LaZnAl2Si (space group Fmm2) | r²SCAN+SOC | average DOS within approximately ±0.4 eV of the Fermi level 0.430 states/eV per atom
aluminum scandium indium nitride (AlSc2In3N6) (space group P3m1, trigonal) | r2SCAN meta-GGA (remark: doubtful) | CBM effective mass 0.22 m0
CaZn4 intermetallic (space group I4/mmm, tetragonal) | HSE06 hybrid DFT | lowest zone-center optical phonon frequency (negative if imaginary) 68.09 cm^-1
ordered PbZnS0.5Se1.5 (space group R3m, rhombohedral) | GW (G0W0@r²SCAN) | calculated smallest valence-to-conduction band gap at the same k-point 1.669 eV
BaB2HfO6 (space group R-3, rhombohedral) | HSE06 hybrid DFT (remark: without LO-TO splitting) | ω_max(Γ) 1279 cm^-1
Mg2CoZn2In intermetallic (space group C2/m, monoclinic) | PET-OMat-S (machine-learned potential) | lowest zone-center optical phonon frequency (negative if imaginary) 32.71 cm^-1
CrNi2Ag intermetallic (space group P4/mmm, tetragonal) | DFT (PBEsol) (remark: without LO-TO splitting) | ω_max(Γ) 306 cm^-1
CsYTlInI6 (space group R3) | DFT (PBEsol) | cell volume per atom 47 Å3/atom
Sr5SSe4 (space group I4/mmm) | HSE06 hybrid DFT | calculated Eg 3.1 eV
calcium hafnate (space group R-3, rhombohedral) | DFT (PBEsol) | polycrystalline transverse sound velocity 3.081 km/s | Debye temperature from elastic constants 433.0 K
aluminum hafnium nitride (Al2HfN2) (space group R-3m, rhombohedral) | r²SCAN+D3(BJ) | average DOS within approximately ±0.2 eV of the Fermi level 0.292 states/eV per atom
Sr2Li2CoO2S2 (space group I4/mmm, tetragonal) | OFR2 | calculated Eg 0.0 eV
Zn3SSeTe (space group Cm) | r2SCAN meta-GGA | heat of formation -0.8 eV atom⁻¹
hafnium palladium phosphide (HfPd2P2) (space group P-3m1, trigonal) | PBEsol+DMFT | largest long-lived d-shell local moment in the paramagnetic state 0.030 μB | largest instantaneous d-electron local moment 0.801 μB | mass enhancement factor 1.030
strontium calcium lead sulfide (Sr2CaPbS4) (space group P2/m, monoclinic) | PET-OMAD-S (machine-learned potential) | incompressibility 54 GPa
iron gallium silicide (FeGa2Si) (space group P6_3/mmc, hexagonal), -3.6% biaxial strain in the (0001) plane | HSE06 hybrid DFT | calculated Eg 0.0 eV